Simulation summary

1. Ba<sub>3</sub>BiN (barium bismuth nitride) in No. 194: strained cells' levels (r²SCAN, without spin-orbit coupling) deformation potential constant for holes 1.6 eV
2. Au<sub>3</sub>TaTe<sub>4</sub> (gold tantalum telluride) in No. 215, temperature: 300, bands: hse06, carriers: holes, doping: 19: strained cells' levels (r²SCAN, without spin-orbit coupling) deformation potential constant for holes 1.5 eV
3. Cu<sub>2</sub>AuVSe<sub>4</sub> (copper gold vanadium selenide) in No. 144, temperature: 600, bands: hse06, carriers: holes, doping: 19: strained cells' levels (r²SCAN, without spin-orbit coupling) deformation potential constant for holes 0.8 eV
4. LiMoO<sub>2</sub> (lithium molybdenum oxide) in No. 2, temperature: 900, bands: hse06, carriers: holes, doping: 19: strained cells' levels (r²SCAN, without spin-orbit coupling) deformation potential constant for holes 2.5 eV
5. Y3AgCuAuTe6 in P3m1: strained cells' levels (r²SCAN, without spin-orbit coupling) deformation potential constant for holes 1.8 eV
6. intermetallic La<sub>3</sub>Au<sub>3</sub>Bi<sub>4</sub> in No. 220, temperature: 300, bands: hse06, carriers: holes, doping: 19: strained cells' levels (r²SCAN, without spin-orbit coupling) deformation potential constant for holes 1.1 eV
7. (Se<sub>4</sub>S<sub>2</sub>)(Se<sub>6</sub>)<sub>2</sub> in No. 2: strained cells' levels (r²SCAN, without spin-orbit coupling) deformation potential constant for holes 1.1 eV
8. KAg<sub>3</sub>Sn<sub>4</sub>Ge<sub>3</sub>Si<sub>3</sub>As<sub>12</sub> in No. 146, temperature: 300, bands: hse06, carriers: holes, doping: 19: strained cells' levels (r²SCAN, without spin-orbit coupling) deformation potential constant for holes 0.7 eV
9. chalcopyrite ZnSiSb<sub>2</sub>, temperature: 600, bands: hse06, carriers: holes, doping: 19: strained cells' levels (r²SCAN, without spin-orbit coupling) deformation potential constant for holes 2.1 eV
10. CaSnN2 in Fd-3m, temperature: 600, bands: hse06, carriers: holes, doping: 19: strained cells' levels (r²SCAN, without spin-orbit coupling) deformation potential constant for holes 2.5 eV
11. Cd<sub>5</sub>OS<sub>4</sub> in No. 119: strained cells' levels (r²SCAN, without spin-orbit coupling) deformation potential constant for holes 1.3 eV
12. LiTiRhSi in F-43m, temperature: 900, bands: hse06, carriers: holes, doping: 19: strained cells' levels (r²SCAN, without spin-orbit coupling) deformation potential constant for holes 1.7 eV
13. CuAgP4 in P-1, temperature: 600, bands: hse06, carriers: holes, doping: 19: strained cells' levels (r²SCAN, without spin-orbit coupling) deformation potential constant for holes 2.5 eV
14. CdSbAs in No. 24, temperature: 600, bands: hse06, carriers: holes, doping: 19: strained cells' levels (r²SCAN, without spin-orbit coupling) deformation potential constant for holes 1.1 eV
15. CsGa<sub>5</sub>Te<sub>8</sub> (cesium gallium telluride) in No. 119, temperature: 600, bands: hse06, carriers: holes, doping: 19: strained cells' levels (r²SCAN, without spin-orbit coupling) deformation potential constant for holes 1.2 eV
16. TlCuHfS<sub>3</sub> (thallium copper hafnium sulfide) in No. 63, temperature: 900, bands: hse06, carriers: holes, doping: 19: strained cells' levels (r²SCAN, without spin-orbit coupling) deformation potential constant for holes 2.2 eV
17. GaAl<sub>2</sub>Sb<sub>3</sub> (gallium aluminum antimonide) in No. 9: strained cells' levels (r²SCAN, without spin-orbit coupling) deformation potential constant for holes 2.8 eV
18. intermetallic Na<sub>2</sub>ZnPbSn<sub>4</sub> in No. 1, temperature: 600, bands: hse06, carriers: holes, doping: 19: strained cells' levels (r²SCAN, without spin-orbit coupling) deformation potential constant for holes 2.1 eV
19. Na2MgSi in P63/mmc, temperature: 600, bands: hse06, carriers: holes, doping: 19: strained cells' levels (r²SCAN, without spin-orbit coupling) deformation potential constant for holes 2.0 eV
20. CsPbSb (cesium lead antimonide) in No. 156, temperature: 600, bands: hse06, carriers: holes, doping: 19: strained cells' levels (r²SCAN, without spin-orbit coupling) deformation potential constant for holes 0.4 eV
21. Ag<sub>2</sub>HgSiTe<sub>4</sub> in No. 82, temperature: 600, bands: hse06, carriers: holes, doping: 19: strained cells' levels (r²SCAN, without spin-orbit coupling) deformation potential constant for holes 2.7 eV
22. rhombohedral Bi2Te3 in R-3m: strained cells' levels (r²SCAN, without spin-orbit coupling) deformation potential constant for holes 4.2 eV
23. In4Ga3N7 in P31, temperature: 600, bands: hse06, carriers: holes, doping: 19: strained cells' levels (r²SCAN, without spin-orbit coupling) deformation potential constant for holes 1.6 eV
24. ZnAl<sub>2</sub>SnSb<sub>4</sub> (zinc aluminum tin antimonide) in No. 121, temperature: 600, bands: hse06, carriers: holes, doping: 19: strained cells' levels (r²SCAN, without spin-orbit coupling) deformation potential constant for holes 2.0 eV
25. rhombohedral GeSe, temperature: 600, bands: hse06, carriers: holes, doping: 19: strained cells' levels (r²SCAN, without spin-orbit coupling) deformation potential constant for holes 4.4 eV
26. Cd<sub>2</sub>Te<sub>3</sub>O<sub>8</sub> in No. 15, temperature: 900, bands: hse06, carriers: holes, doping: 19: strained cells' levels (r²SCAN, without spin-orbit coupling) deformation potential constant for holes 1.0 eV
27. Rb<sub>2</sub>CdZn<sub>2</sub>Sn<sub>2</sub>Sb<sub>6</sub> in No. 121, temperature: 600, bands: hse06, carriers: holes, doping: 19: strained cells' levels (r²SCAN, without spin-orbit coupling) deformation potential constant for holes 3.1 eV
28. HfBr<sub>2</sub> (hafnium bromide) in No. 194, temperature: 600, bands: hse06, carriers: holes, doping: 19: strained cells' levels (r²SCAN, without spin-orbit coupling) deformation potential constant for holes 1.2 eV
29. PaCoPb in F-43m, temperature: 900, bands: hse06, carriers: holes, doping: 19: strained cells' levels (r²SCAN, without spin-orbit coupling) deformation potential constant for holes 0.6 eV
30. SrCd<sub>2</sub>Sb<sub>2</sub> (strontium cadmium antimonide) in No. 164, temperature: 600, bands: hse06, carriers: holes, doping: 19: strained cells' levels (r²SCAN, without spin-orbit coupling) deformation potential constant for holes 2.1 eV
31. intermetallic ThCoBi in No. 216, temperature: 900, bands: hse06, carriers: holes, doping: 19: strained cells' levels (r²SCAN, without spin-orbit coupling) deformation potential constant for holes 1.4 eV